Calculated properties

crystal, case, method, μ_tot [D]
gaseous MoO(SiClF2)Cl2, -, ωB97X-D3(BJ), 2.00
gaseous Cu(C2H5)(dmap), dmap: 1-dimethylamino-2-propoxide, ωB97X-D3(BJ), 4.28
gaseous MoO(cyclo[NSiH2NHSiH2])(acac)2(OH), acac: acetylacetonate, ωB97X-V, 6.48
gaseous Nb(SiH2ClNC(CH3)3)(N(CH3)2)3Cl, -, ωB97X-D3(BJ), 2.53